Simulation summary

Within DFT-PBE, a (0001) film of TaSi2 (about 9 Å thick, with As for the outermost Si) (remark: doubtful) is found to have a DOS near EF (about ±0.2 eV) of 0.293 states/eV per atom. Within vdW-DF-cx, Mn3Ir (0001) (space group P63/mmc) (4.0 Å slab) (remark: doubtful) is found to have a DOS near EF (about ±0.2 eV) of 1.172 states/eV per atom. Within PW91, GaSe (11-20) (space group P63/mmc) (13.4 Å slab) is found to have a DOS near EF (about ±0.2 eV) of 0.212 states/eV per atom. Within DFT-r2SCAN, ordered Mg1.5Zn0.5In (0 1 0) (space group P-62m) (14.9 Å slab) is found to have a DOS near EF (about ±0.2 eV) of 0.350 states/eV per atom. Within DFT-PBE, B1 ZrC (1 1 0) (6.6 Å slab) is found to have a DOS near EF (about ±0.2 eV) of 0.243 states/eV per atom. Within DFT-PBE, the (010) surface of TiNbSi4 (space group Amm2) (5.3 Å film) is found to have a DOS near EF (about ±0.2 eV) of 0.672 states/eV per atom. Within WC, MoNi3 (space group Pmmn) is found to have a DOS near EF (about ±0.2 eV) of 0.811 states/eV per atom. Within DFT (LDA), the (0001) surface of Hf3Sb (space group P63/mmc) (10.3 Å film) is found to have a DOS near EF (about ±0.2 eV) of 0.759 states/eV per atom. Within DFT-PBEsol, the (11-20) surface of Ge2SbAuTe5 (space group P3m1) (8.5 Å film) is found to have a DOS near EF (about ±0.2 eV) of 0.360 states/eV per atom. The (110) surface of FeCo3B2 (space group Fmm2) (7.3 Å film) was studied in DFT-PBE, where its DOS near EF (about ±0.2 eV) equals 0.914 states/eV per atom, its spin polarization around the Fermi energy equals -53.65 % and its max. atomic spin moment ms equals 2.556 Bohr magnetons. ScGa3C3 (11-20) (space group P-6m2) (3.4 Å slab) was studied in DFT-r2SCAN, where its DOS near EF (about ±0.2 eV) equals 0.453 states/eV per atom. ordered Hf0.5Ti0.5N (1 1 0) (space group P4/mmm) (6.6 Å slab) was studied in rev-vdW-DF2, where its DOS near EF (about ±0.2 eV) equals 0.435 states/eV per atom. face-centered cubic Au (1 1 0) (8.7 Å slab) was studied in DFT-PBE, where its DOS near EF (about ±0.2 eV) equals 0.324 states/eV per atom. FeB-type LaSi was studied in PBE+D3, where its DOS near EF (about ±0.2 eV) equals 0.808 states/eV per atom. Zn2C (space group P42/mnm) was studied in DFT-PBEsol, where its DOS near EF (about ±0.2 eV) equals 0.100 states/eV per atom. The (11-20) surface of Co2Pd (space group P-3m1) (6.4 Å film) was studied in DFT-PBE, where its DOS near EF (about ±0.2 eV) equals 0.972 states/eV per atom, its spin polarization around the Fermi energy equals -62.52 % and its max. atomic spin moment ms equals 1.917 Bohr magnetons.